DFT results

ωB97X-D3(BJ) predicts that the bimolecular gas-phase exchange Zr(CH$_{3}$)$_{2}$Cl$_{2}$ + Al(CH$_{3}$)$_{3}$ → Zr(CH$_{3}$)$_{3}$Cl + Al(CH$_{3}$)$_{2}$Cl has a d(Zr–C) of the new bond in the first product of 2.20 angstrom, a Mayer bond order of the first product's new zirconium–carbon bond of 1.03, a Zr Hirshfeld charge (first product) of 0.73 e, a newly formed Al–Cl bond distance in product 2 of 2.11 angstrom, a Mayer bond order (MBO) of the newly formed Al–Cl bond in the second product of 1.14 and a q(Al) (Hirshfeld, second product) of 0.58 e.